{"compound": "amorphous SiO₂ with 4.1 OH groups/nm²", "system": "O atom (in a molecule with no bond to the surface; bonded to H and C; accepting an H bond from O, donating an H bond to O) of intact adsorbed EtOH, coverage 0.69 per nm²", "method": "r2SCAN on r2SCAN+rVV10 geometries", "remark": "one small patch, and a learned potential made the glass; the surface is metastable, as it has a lower form", "atoms-in-molecules (AIM) charge on O in the ground state [e]": -1.23, "Bader charge of O with the core hole (hole charge included) [e]": -0.91, "change in adsorbate Bader electron population from the ground state to the core-hole state (overestimates electron transfer)": 0.12}
{"compound": "hydroxylated α-Al₂O₃ (0001) facet with bridge-bonded OH at a surface concentration of 15.3/nm²", "system": "surface O atom (bonded to H and 2 Al, and to Hf of the adsorbate; donating an H bond to O; level with the adsorbate-free surface's top heavy atom; one of 2 alike) beside the adsorbed product of the step O-H* + Hf(MeCp)2Me(OMe) → O-Hf(MeCp)2(OMe)* + CH4, coverage 0.73 per nm²", "method": "r2SCAN on r2SCAN+rVV10 geometries", "remark": "the product may have lower forms", "atoms-in-molecules (AIM) charge on O in the ground state [e]": -1.48, "Bader charge of O with the core hole (hole charge included) [e]": -0.92, "max–min spread in initial-state O 1s chemical shifts among like atoms [eV]": 0.18}